DFT results

Within r2SCAN ΔSCF on r2SCAN+rVV10 geometries, a surface Zr atom (bonded to 6 O, and to O of the adsorbate; 1.4 Å below the adsorbate-free surface's top heavy atom; one of 3 alike) beside intact adsorbed Mo(CO)6 on bare monoclinic-phase ZrO₂ (1̄11) substrate (adsorbate coverage of 0.75 per nm²) (remark: its lab check passed, but had no case like this; less sure, as electrons probably drifted into a level that the hole pulls down; less sure for a transition metal in a compound) is found to have a Zr 3d5/2 binding energy shift relative to the substrate peak of 0.01 eV and a core-hole screening contribution to the Zr 3d5/2 BE shift relative to the substrate signal of -0.02 eV.